According to PBEsol, Hf$_2$Ti$_2$Ru (R$\bar{3}$m) has a B$_0$ of 144 GPa.